Within DFT (r2SCAN), CdS3Se2Zn4 [I4mm, no. 107] is found to have a density of 5.366 g/cm³, a mean distance to the nearest neighbour of 2.408 Å, a lattice constant a of 3.554 Å, a lattice constant c of 30.78 Å and a mean distance from the Zn site to its 6 nearest neighbours of 2.693 Å.
In2AlBP4 [I-42m] was studied in DFT (r2SCAN), where its density equals 4.008 g/cm³, its mean distance to the nearest neighbour equals 2.206 Å, its lattice constant a equals 5.424 Å, its lattice constant c equals 11.02 Å and its mean distance from In to its 4 nearest neighbours equals 2.518 Å.
NbPdPtRh [I-4m2, no. 119] was studied in DFT (r2SCAN), where its density equals 13.62 g/cm³, its mean distance to the nearest neighbour equals 2.771 Å, its lattice constant a equals 3.946 Å, its lattice constant c equals 7.785 Å and its mean distance from the Pd site to its 12 nearest neighbours equals 2.778 Å.
YTa2Ru3 [P4/mmm] was studied in DFT (r2SCAN), where its density equals 12.11 g/cm³, its mean distance to the nearest neighbour equals 2.731 Å, its lattice constant a equals 3.153 Å, its lattice constant c equals 10.40 Å and its mean distance from the Y site to its 12 nearest neighbours equals 3.116 Å.
C2Ge5HfSi6 [R3m, no. 160] was studied in DFT (r2SCAN), where its density equals 4.632 g/cm³, its mean distance to the nearest neighbour equals 2.199 Å, its lattice constant a equals 3.756 Å, its lattice constant c equals 64.64 Å and its mean distance from the Hf site to its 3 nearest neighbours equals 2.221 Å.
Ca4CdSe6Sr [C2/m, no. 12] was studied in DFT (r2SCAN), where its density equals 4.368 g/cm³, its mean distance to the nearest neighbour equals 2.917 Å, its lattice constant a equals 7.270 Å, its lattice constant b equals 12.70 Å, its lattice constant c equals 7.266 Å and its β of the conventional cell equals 109.0 °.
GeSi7 [P-43m, no. 215] was studied in DFT (r2SCAN), where its density equals 2.734 g/cm³, its mean distance to the nearest neighbour equals 2.364 Å, its lattice constant a equals 5.469 Å, its mean distance from Ge to its 4 nearest neighbours equals 2.391 Å and its mean distance from Si to its 4 nearest neighbours equals 2.365 Å.
Na3BiSb2Te6 [C2/m] was studied in DFT (r2SCAN), where its density equals 5.532 g/cm³, its mean distance to the nearest neighbour equals 3.132 Å, its lattice constant a equals 7.672 Å, its lattice constant b equals 13.29 Å, its lattice constant c equals 7.999 Å and its β of the conventional cell equals 108.7 °.
Within DFT (PBEsol), Ba2RuSnO6 [P4/mmm] is found to have a density of 7.398 g/cm³, a mean distance to the nearest neighbour of 2.174 Å, a lattice constant a of 4.012 Å, a lattice constant c of 8.234 Å and a mean distance from the Ru site to its 6 nearest neighbours of 2.011 Å.
AsAuBe [P63mc, no. 186] was studied in DFT (r2SCAN), where its density equals 9.042 g/cm³, its mean distance to the nearest neighbour equals 2.326 Å, its lattice constant a equals 4.241 Å, its lattice constant c equals 6.625 Å and its mean distance from the Au site to its 14 nearest neighbours equals 3.135 Å.
Ga4PSb3 [R3m] was studied in DFT (r2SCAN), where its density equals 5.261 g/cm³, its mean distance to the nearest neighbour equals 2.540 Å, its lattice constant a equals 4.224 Å, its lattice constant c equals 41.39 Å and its mean distance from the Sb site to its 4 nearest neighbours equals 2.622 Å.
Within DFT (r2SCAN), B3InP3Sb [R3m, no. 160] is found to have a density of 4.581 g/cm³, a mean distance to the nearest neighbour of 2.084 Å, a lattice constant a of 3.548 Å, a lattice constant c of 36.10 Å and a mean distance from the B site to its 4 nearest neighbours of 2.135 Å.
Within DFT (r2SCAN), La3P3Se2Sr3Te [Cm, no. 8] is found to have a density of 4.791 g/cm³, a mean distance to the nearest neighbour of 3.029 Å, a lattice constant a of 7.629 Å, a lattice constant b of 13.21 Å, a lattice constant c of 7.709 Å and a β of the conventional cell of 109.3 °.
Within r²SCAN+D3(BJ), BiInS6Sb2 [R3m, no. 160] is found to have a density of 5.207 g/cm³, a mean distance to the nearest neighbour of 2.680 Å, a lattice constant a of 3.901 Å, a lattice constant c of 55.16 Å and a mean distance from the S site to its first shell of neighbours of 2.762 Å.
HfLa2N2O4Zr [C2, no. 5] was studied in DFT (r2SCAN), where its density equals 7.562 g/cm³, its mean distance to the nearest neighbour equals 2.176 Å, its lattice constant a equals 10.03 Å, its lattice constant b equals 5.878 Å, its lattice constant c equals 5.870 Å and its β of the conventional cell equals 125.7 °.
MnNi7 [Fm-3m, no. 225] (under biaxial strain of -2.25% in the (001) plane) was studied in DFT (r2SCAN), where its density equals 9.113 g/cm³, its mean distance to the nearest neighbour equals 2.428 Å, its shortest distance from Mn to its first shell of neighbours equals 2.428 Å, its longest distance from Mn to its first shell of neighbours equals 2.487 Å and its strain normal to the (001) plane equals 2.485 %.
HgTe [F-43m, no. 216] (under biaxial strain of -1.5% in the (001) plane) was studied in DFT (r2SCAN), where its density equals 7.749 g/cm³, its mean distance to the nearest neighbour equals 2.838 Å, its shortest distance from Te to its first shell of neighbours equals 2.838 Å, its longest distance from Te to its first shell of neighbours equals 2.838 Å and its strain normal to the (001) plane equals 2.080 %. In the lab, unstrained HgTe (zincblende, F-43m) shows a density of 8.12 g/cm³ (300 K).
As2Na3Rb3 [R-3m, no. 166] was studied in hybrid DFT (HSE06), where its density equals 2.612 g/cm³, its mean distance to the nearest neighbour equals 3.138 Å, its lattice constant a equals 6.496 Å, its lattice constant c equals 24.80 Å and its mean distance from Rb to its 13 nearest neighbours equals 4.064 Å.
Within DFT (r2SCAN), InO2Rb [R-3m, no. 166] is found to have a density of 6.217 g/cm³, a mean distance to the nearest neighbour of 2.384 Å, a lattice constant a of 3.346 Å, a lattice constant c of 19.20 Å and a mean distance from the Rb site to its 6 nearest neighbours of 2.838 Å.
Ta2TiW [Fm-3m, no. 225] was studied in DFT (r2SCAN), where its density equals 14.44 g/cm³, its mean distance to the nearest neighbour equals 2.809 Å, its lattice constant a equals 6.488 Å and its mean distance from the Ti site to its 8 nearest neighbours equals 2.809 Å.
Within DFT (r2SCAN), Sr4Au6GaSi [Fmm2] is found to have a density of 9.065 g/cm³, a mean distance to the nearest neighbour of 2.806 Å, a lattice constant a of 8.091 Å, a lattice constant b of 9.241 Å, a lattice constant c of 15.97 Å and a mean distance from Ga to its 3 nearest neighbours of 2.590 Å.
Within DFT (r2SCAN), C4MoSiV2 [P3m1, no. 156] is found to have a density of 4.959 g/cm³, a mean distance to the nearest neighbour of 1.918 Å, a lattice constant a of 3.146 Å, a lattice constant c of 10.71 Å and a mean distance from the V site to its 4 nearest neighbours of 1.950 Å.
ZnCdGe2P3As [P1] was studied in DFT (r2SCAN), where its density equals 4.673 g/cm³, its mean distance to the nearest neighbour equals 2.377 Å, its lattice constant a equals 5.634 Å, its lattice constant b equals 5.663 Å, its lattice constant c equals 6.749 Å and its mean distance from the Ge site to its 4 nearest neighbours equals 2.365 Å.
Within DFT (r2SCAN), PdSrZn [P-6m2, no. 187] is found to have a density of 5.990 g/cm³, a mean distance to the nearest neighbour of 2.797 Å, a lattice constant a of 4.386 Å, a lattice constant c of 4.317 Å and a mean distance from the Pd site to its 3 nearest neighbours of 2.532 Å.